monoclinic ScYTe₃ in P2₁/m; r2SCAN+rVV10; calculated least direct gap: 0.68 eV; calculated band gap with spin-orbit coupling: 0.42 eV
trigonal TlCsGeF₆ in P312; r²SCAN; calculated least direct gap: 5.37 eV; calculated band gap with spin-orbit coupling: 4.90 eV